crystal & system & functional & remark & log10 of the forward rate constant from the adsorbed state (s⁻¹) at 250 °C \\
\hline
non-crystalline SiO$_{2}$ with 4.1 surface OH groups per square nanometer & reaction O-H* + Hf(MeCp)2Me(OMe) → O-Hf(MeCp)2(OMe)* + CH4 (Hf(MeCp)2Me(OMe) = methoxo(methyl)bis(methylcyclopentadienyl)hafnium) at a full inhibitor layer of trimethoxy(propyl)silane (bound by Si(nPr)(OMe)3 + H* → SiC5H13O2* + CH4O; 2.8 per nm²), less one molecule per cell,, cell footprint 1.45 nm², gas pressure set to 10 Pa & transition-state theory on optB88-vdW//r2SCAN+rVV10 & not checked against measurements; an unconfirmed saddle; one patch of a glass that a learned potential made; the slab has a lower form; with estimated vibrations & 1.8 \\